Computed values

According to RPBE//rev-vdW-DF2, the reaction CH3CH2OH* → CH2CH2OH* + H* on Rh(111) precovered with 1.9 (EtCp) per nm² (1.57 nm² cell) (remark: the reactant is unbound in this method, so this means little) has an E$_{a}$ from the adsorbed reactant of 0.82 eV. According to r2SCAN+rVV10//rev-vdW-DF2, the elementary step chd* → cyclo[CH$_{2}$CHCHCHCHCH]* + H* on Mo(110) with coadsorbed (CH$_{3}$)$_{3}$CN at 2.9 per nm² (1.75 nm² cell, chd: 1,3-cyclohexadiene) (remark: the same calculation in rev-vdW-DF2 missed its lab check on clean surfaces' barriers) has an E$_{a}$ from the adsorbed reactant of 0.35 eV. According to r2SCAN+rVV10//rev-vdW-DF2, the reaction CH3CH2I* → CH2CH2I* + H* on Ru(0001) precovered with 2.9 PF3 per nm² (1.02 nm² cell) (remark: the same calculation in rev-vdW-DF2 missed its lab check on clean surfaces' barriers) has an E$_{a}$ from the adsorbed reactant of 0.87 eV.